First-principles data

Compound & Space group & System & Method & Remark & Result & experiment \\
\hline
Hf₂Zr₂C & P4mm & 2 + 2 superlattice & r2SCAN meta-GGA & - & density of states within about 0.4 eV of the Fermi level 1.090 states/eV per atom & - \\
Zr6Al2BC & R-3m & 2 + 2 superlattice & DFT (PBEsol) & doubtful: the average over energy may be far from the value at the Fermi level itself, and can even change the other way & density of states within about 0.4 eV of the Fermi level 0.494 states/eV per atom & - \\
La₂CoNiCu₂Si₄ & P4mm & 1 + 1 superlattice & r2SCAN meta-GGA & - & formation energy -0.65 eV per atom & - \\
Mo₄Co₂CuNi & Pmm2 & 1 + 1 superlattice & r2SCAN+rVV10 & - & volume 12.8 Å³ per atom & - \\
LuBiO₄ & C2/c & - & DD-RSH-CAM+SOC & doubtful: the result may owe much to the strain of another method's geometry & calculated band gap 3.28 eV & - \\
CdTiAlGa & Pmmm & 1 + 1 superlattice & DFT (PBEsol) & - & transverse speed of sound in a polycrystal 3.128 km/s; elastic Debye temperature 407.0 K & - \\
NbVFe & P4/mmm & 1 + 1 superlattice & SevenNet-0 (machine-learned potential) & - & volume 13.9 Å³ per atom & - \\
HfTiGe4 & Amm2 & - & DFT-LDA & doubtful: it includes the strain energy of another functional's geometry & formation energy -0.53 eV per atom & - \\
TlRbLi₂TeSe & Pm & 4 + 4 superlattice & MACE-MPA-0 (machine-learned potential) & - & formation energy -0.95 eV per atom & - \\
Pd₂CuNiIn₄Bi₂ & P3m1 & 1 + 1 superlattice & mBEEF & - & calculated band gap 0.00 eV & - \\
gamma-TiAl & - & - & HSE06 hybrid DFT & - & calculated band gap 0.00 eV & TiAl (phase not stated): band gap 0 eV (metallic, no gap) \\
Mn₂Ga₂Se₅ & - & 2D sheet & HSE06 hybrid DFT & not the ground state; doubtful: it includes the strain energy of another functional's geometry & formation energy -0.84 eV per atom & - \\
SrMgPF & P4/nmm & - & r2SCAN meta-GGA & - & formation energy -2.30 eV per atom & - \\
ordered Zr₀.₅Ti₀.₅Ni₂ & Cmmm & - & TM & doubtful: it includes the strain energy of another functional's geometry & formation energy -0.32 eV per atom & - \\
Y₆AsPTe₄ & P2/m & 1 + 1 superlattice & r2SCAN meta-GGA & - & calculated band gap 0.00 eV & - \\
TiZrSSe₃ & Pm & - & HSE06+D3(BJ) & - & calculated band gap 0.61 eV & - \\
WRh₂Cu & I4/mmm & - & PET-OMat-S (machine-learned potential) & - & formation energy -0.15 eV per atom & - \\
Ti₂Co₃Ir₃ & R-3m & 1 + 1 superlattice & r2SCAN meta-GGA & doubtful: a missing or small moment may come from starting with too little spin, or none & density of states within about 0.4 eV of the Fermi level 0.987 states/eV per atom & - \\
Hf₃Nb₃Si₂ & R-3 & 2 + 2 superlattice & DFT (PBEsol) & - & calculated band gap 0.00 eV & - \\
ZrPtSSe₃ & Cm & - & RPA@r2SCAN & - & formation energy -0.96 eV per atom & - \\
RuSiTe4 & P21/c & 1 + 1 superlattice & DFT (PBEsol) & - & formation energy -0.07 eV per atom & - \\
TaCoNiAl & P3m1 & 3 + 3 superlattice & r2SCAN meta-GGA & - & net magnetic moment 0.33 μB per atom & - \\
PrCuO3 & R-3c & - & SevenNet-l3i5 (machine-learned potential) & - & highest zone-centre vibration of the computed cell 519.6 cm⁻¹ & - \\
Ti2FeRh & Fm-3m & - & MACE-MPA-0 (machine-learned potential) & - & bulk modulus 173 GPa & - \\
InGaBiAs & Pmm2 & 1 + 1 superlattice & r2SCAN+D3(BJ) & - & density of states within about 0.4 eV of the Fermi level 0.070 states/eV per atom & - \\
Y2SnGe & Amm2 & 3 + 3 superlattice & HSE06 hybrid DFT & - & volume 25.0 Å³ per atom & - \\
Cs₂Zn₂AsP & P-3m1 & 2 + 2 superlattice & PET-OMAD-S (machine-learned potential) & - & formation energy -0.41 eV per atom & - \\
MnCoN₂ & P-4m2 & 2 + 2 superlattice & RPA@r2SCAN & - & formation energy 0.05 eV per atom & - \\
Hf₂AuAl & I4/mmm & - & HSE06 hybrid DFT & doubtful: it includes the strain energy of another functional's geometry & formation energy -0.41 eV per atom & - \\
NbAs & I41md & - & r2SCAN meta-GGA & - & lattice constant a 3.458 Å; lattice constant c 11.77 Å; density 7.923 g/cm³; mean distance to the nearest neighbour 2.624 Å; mean distance from Nb to its 6 nearest neighbours 2.628 Å & a = 3.452, c = 11.68 Å (NbAs type), density 7.93 g/cm³ (tetragonal) \\
HfZrO4 & Pm & 1 + 1 superlattice & DFT (PBEsol) & - & volume 11.1 Å³ per atom & - \\
Mg₂LaSmCu₄ & P-3m1 & 2 + 2 superlattice & HSE06 hybrid DFT & - & density of states within about 0.4 eV of the Fermi level 0.580 states/eV per atom; spin polarisation near the Fermi level 19.00 %; largest spin moment on one atom 5.720 μB & - \\